Simulation summary

PBE run on matlockite PbFCl, neutral vacant fluorine site, 24-atom cell, chemical potentials of the pure elements finished: energy of formation = 4.83 eV
PBE run on MnZnO2 (P1, No. 1), neutral vacant oxygen site (site 3 of 4), 32-atom cell, chemical potentials of the pure elements finished: energy of formation = 3.46 eV
PBE+D3(BJ) run on NbWS2Te2 (P3m1, No. 156), neutral vacant tellurium site (next to 3 Nb), 24-atom cell, chemical potentials of the pure elements finished: energy of formation = 1.71 eV
MACE-MPA-0 (machine-learned potential) run on SnSi2O6 (C2), neutral O vacancy (site 3 of 3), 36-atom cell, from the pure elements finished: energy of formation = 4.19 eV